Computed values

At the r2SCAN+rVV10 level, Sc-substituted polar orthorhombic HfO₂ with Sc on 6.25% of cation sites and 1.56% of the O sites vacant to compensate it (in-plane lattice fixed to the polar phase's (001) plane at -2% biaxial strain, most stable orientation of this phase, one Hf₃₀Sc₂O₆₃ special quasirandom structure) (remark: not checked against measurements) shows a shortest edge of the pseudocubic cell of 4.918 Å, a middle edge of the pseudocubic cell of 5.120 Å and a longest edge of the pseudocubic cell of 5.247 Å.
According to PBEsol, Ga-substituted polar orthorhombic ZrO₂ with Ga on 12.5% of cation sites and 3.12% of the O sites vacant to compensate it (in-plane lattice fixed to the polar phase's (001) plane at -2% biaxial strain, most stable orientation of this phase, one Zr₂₈Ga₄O₆₂ special quasirandom structure) (remark: not checked against measurements) has a shortest edge of the pseudocubic cell of 4.936 Å, a middle edge of the pseudocubic cell of 5.144 Å and a longest edge of the pseudocubic cell of 5.275 Å.
According to LDA, Sr-substituted polar orthorhombic Hf₀.₅Zr₀.₅O₂ with Sr on 3.12% of cation sites and 1.56% of the O sites vacant to compensate it (in-plane lattice fixed to the polar phase's (111) plane at -3% biaxial strain, most stable orientation of this phase, one Zr₁₆Hf₁₅SrO₆₃ special quasirandom structure) (remark: not checked against measurements) has a shortest edge of the pseudocubic cell of 4.965 Å, a middle edge of the pseudocubic cell of 4.979 Å and a longest edge of the pseudocubic cell of 5.142 Å.
At the PBEsol level, non-polar orthorhombic (Pbcn) HfO2 with Ce on 12.5% of the cation sites (clamped to the polar phase's (111) plane at +2% biaxial strain, in its own lowest orientation, one quasi-random Hf28Ce4O64 cell) (remark: not checked against measurements) shows a shortest edge of the pseudocubic cell of 5.058 Å, a middle edge of the pseudocubic cell of 5.234 Å and a longest edge of the pseudocubic cell of 5.525 Å.